DFT results

Within r²SCAN+rVV10, the band of the Hf-O stretch of OH bonded to Ga and Hf (mixed with the Ga-O stretch of OH bonded to Ga and Hf; one mode per cell) at the reacting site after the step O-H* + GaEt3 → O-GaEt2* + C2H6 on hydroxylated monoclinic HfO2(-111), with 2.3 terminal OH and 2.3 bridging OH per nm² (1.3 nm² cell) (remark: the product may have lower forms; less sure, as it couples to atoms that were held) is found to have a contribution of the assigned motion to the band of 46 %. The C–Ti complex (C<sub>N</sub>–Ti<sub>Al</sub>) in AlN (aluminum nitride) (charge -1, spin 1/2, about Cs symmetry, nucleus: Al with 4 N at 1.85 to 1.91 Å, 3.14 Å from the atom with the most spin, mean of 2 alike) was studied in hybrid DFT (HSE06) (remark: the isotropic part lacks core polarization), where its ²⁷Al isotropic hyperfine coupling constant equals 9.58 MHz and its ²⁷Al anisotropic hyperfine constant b (A∥ = a + 2b) equals 1.04 MHz.